Simulation summary

When a defect pair of Zn incorporated on the Ga sublattice and Zn incorporated on the Ga sublattice (Zn_Ga–Zn_Ga) in gallium mononitride (charge -1, spin 1/2, about Cs symmetry, nucleus: N with 3 Ga at 1.92 to 1.93 Å and 1 Zn at 2.02 Å, 3.21 Å from the atom with the most spin, mean of 2 alike) is calculated with r2SCAN on HSE06 geometries (remark: the sign means little, as η is near 1), the quadrupolar coupling constant CQ for nitrogen-14 is 0.45 MHz.